DFT results

At the LAK on r2SCAN geometries level, an O atom (bonded to 2 Ga and 1 Zn; 2.40 Å from the defect) at interstitial H (charge +1; as a hydroxyl; nearest metals Ga at 2.5 Å, In at 2.8 Å, In at 2.9 Å, In at 3.0 Å and In at 3.0 Å) in low-density a-InGaZnO4 model with ρ = 4.75 g·cm⁻³ (remark: such values missed their lab check; a learned potential made the glass; includes a lasting rearrangement of the glass) shows a quadrupole coupling C_Q of ¹⁷O of 5.00 MHz.